Formula, Space group, System, Functional, PBEsol energy above the lower-energy polymorph reported for this attempt [meV atom⁻¹]
B2 NiGa, Pm-3m, compare: structure, PBEsol against the same structure relaxed again, 17
cubic Pa-Al compound PaAl3, "Pm-3m, #221", compare: structure, PBEsol against the same structure relaxed again, 12
pyrochlore lutetium dititanate, -, compare: structure, PBEsol against the same structure relaxed again, 4
monoclinic titanium(II) oxide, -, compare: structure, PBEsol against the same structure relaxed again, 62